With DFT (r2SCAN), we obtain for titanium on a platinum site at a coherent twin boundary (CTB) on (111) in cubic platinum (Fm$\bar{3}$m) (remark: this method missed its lab check; the reference site may not be converged) a change in fault energy per 1% of sites, estimated for a dilute random solid solution of -3.2 mJ/m².